DFT results

formula & space group & system & method & remark & result \\
\hline
Ge-site P-doped Si3Ge (P-4m2, P/(P+Ge) = 1.56%, N_P = 1.9×10²⁰ cm⁻³) & - & atomically ordered alloy, neutral dopants on a regular lattice, r2SCAN cell of the dopant-free crystal, SOC off & r²SCAN & not checked against measurements & dopant scattering strength for electrons 0.20 eV from the band edge at scattering vector 0.40 Å⁻¹, as rms matrix element times cell volume 38 eV Å³ \\
the reaction cyclo[CH(Si)CHCHCHCH]* → (Cp)* + Si* on Si-terminated C54-TiSi2(111) & - & - & r²SCAN+rVV10//rev-vdW-DF2 & not checked against measurements; the surface itself rearranges & reaction energy for separately adsorbed reactants and products -0.22 eV \\
isolated neutral K–Rb diatomic system & - & lowest state found, referenced to the free atoms & scalar-relativistic r²SCAN & not checked against measurements & interaction potential at an internuclear distance of 1.2 Å 71.18 eV; interaction potential at an internuclear distance of 1.3 Å 51.38 eV; interaction potential at an internuclear distance of 1.4 Å 37.13 eV; interaction potential at an internuclear distance of 1.5 Å 27.03 eV; interaction potential at an internuclear distance of 1.6 Å 19.73 eV; interaction potential at an internuclear distance of 1.8 Å 10.50 eV \\
zinc-blende AlAs & F-43m & Sb on Al's site, charge +2 & PBEsol & from a small supercell, whose images affect the defect strongly & separation between the antimony atom and each of its 4 nearest arsenic atoms 2.62 Å; Sb–As bond-stretching force constant (4 nearest As neighbours) 5.9 eV/Å² \\
clean Cu(100) & - & ordered monolayer of the phosphonic acid C6H7O3P (R-PO(OH)2 → RPO3* + H2, R = phenyl), coverage 4.51 molecules nm⁻², 2 per surface cell & rev-vdW-DF2 & this kind of calculation missed its lab check & height of the monolayer's topmost atom above that of the uncoated surface, excluding hydrogen atoms 6.8 Å \\
SO2F⁺ + F + 2e⁻ channel in electron ionization of gaseous SO2F2 & - & - & CCSD(T)//ωB97X-D3(BJ) & not checked against measurements & thermodynamic threshold energy at 0 K 15.10 eV \\
a 4-layer stack of H-MoTe2 in AbA BcB AbA BcB stacking & - & sites lettered from the bottom, anions in capitals, doped by two symmetric gates, carriers at 300 K, atoms held fixed & r²SCAN+rVV10 & not checked against measurements; rough if the carriers fill a light pocket & Fermi level (VBM set to zero) when doped with 3×10¹³ holes per square centimetre 0 meV; Fermi level (VBM set to zero) when doped with 1×10¹³ holes per square centimetre 23 meV; Fermi level (VBM set to zero) when doped with 0.3×10¹³ holes per square centimetre 53 meV; Fermi energy minus conduction-band-edge energy for a 2D electron concentration of 0.3×10¹³ cm⁻² -79 meV; Fermi energy minus conduction-band-edge energy for a 2D electron concentration of 1×10¹³ cm⁻² -48 meV; Fermi energy minus conduction-band-edge energy for a 2D electron concentration of 3×10¹³ cm⁻² -17 meV \\
gaseous VCl3(NHMe) & - & name: trichloro(methylamido)vanadium & ωB97X-D3(BJ) & - & distance between the central V atom and a coordinating Cl atom 2.156 Å; internuclear separation R(V–N) 1.770 Å; smallest chlorine–vanadium–chlorine angle 112 °; largest ∠Cl–V–Cl 115 °; smallest angle subtended at vanadium by its chlorine and nitrogen neighbours 105 °; θ_max(Cl–V–N) 106 ° \\